DFT results

Formula & Functional & E − E_initial [eV] \\
\hline
Si: the Si(001) surface with 2 Cl and 2 Ge added, structure ef50ae & PBEsol & 0.13 \\